At the GGA-PBEsol level, the band of the Si-O stretch of OH bonded to Hf and Si (mixed with the torsion of OH bonded to Si; 2 modes per cell) at the reacting site before the step Hf-O-H* + Zr(NMe2)4 → Hf-O-Zr(NMe2)3* + HNMe2 (earlier: HfCl4 binds at O-H and loses Cl as HCl, then H2O replaces the grafted group's Cl with OH, releasing HCl (three times)) on OH-terminated α-cristobalite SiO₂(101) with 4.9 single Si-OH groups per nm² (1.6 nm² supercell) (remark: not checked against measurements) shows an IR intensity per cell with the field normal to the surface of 43 km/mol.